Crystal & Space group & System & Functional & Remark & Result \\
\hline
monoclinic ErMoO$_4$Cl & C2/m, monoclinic & Mg-on-Er substitution & r2SCAN with HSE06 band edges & 4f levels left out & (0/+) CTL above the VBM 0.29 eV; (0/+) CTL below the CBM 3.47 eV; (-/0) CTL above the VBM 1.08 eV; (-/0) CTL below the CBM 2.68 eV \\
orthorhombic GeS & Pnma & N on S's site & hybrid DFT (HSE06) & - & (-/0) CTL above the VBM 0.27 eV; (-/0) CTL below the CBM 1.42 eV \\